Simulation summary

| Formula | Case | Method | Lowest Wiberg bond order from Ru to the ligand's carbonyl O | Highest Wiberg bond order from Ru to the ligand's carbonyl O | Ru–O(water) Wiberg bond order |
|---|---|---|---|---|---|
| aqueous species Ru(C5H7O2)2(H2O)2⁺ | octahedral, doublet, ligand bound by 4 carbonyl O; ligand, in any protonation state: acetylacetonate | ωB97M-V/SMD//B3LYP-D4 with no outer waters | 0.43 | 0.50 | 0.29 |